First-principles data

According to r2SCAN+rVV10, triclinic Li₂SrZrCl₈ (space group P1̄) has a Zr 4d PDOS per atom integrated over occupied states of 2.4, a Cl 3p PDOS per atom integrated over occupied states of 5.6 and a VBM-referenced center of mass of the occupied Cl 3p partial DOS of -1.46 eV.
At the r2SCAN meta-GGA level, SrLa8Co4 (space group I4/m) shows a La 5d PDOS per atom integrated over occupied states of 2.3, a barycentre of the filled part of the La 5d band referenced to the Fermi energy of -1.59 eV, a La 4f PDOS per atom integrated over occupied states of 0.2, a barycentre of the filled part of the La 4f band referenced to the Fermi energy of -1.41 eV, a Co 3d PDOS per atom integrated over occupied states of 8.0 and a barycentre of the filled part of the Co 3d band referenced to the Fermi energy of -1.67 eV.